monoclinic TaLuO4 (space group P2/c, no. 13), S(O) (4-fold site), 1 in 16 by r²SCAN -> substitution energy E_sub 4.35 eV
rhombohedral Ge2HfTiO6 (space group R3m, no. 160), neutral v(Ge) (site 2 of 2), 40-atom cell by HSE06 -> computed max. energy gap near E_F 2.731 eV, computed HOMO-LUMO gap 2.731 eV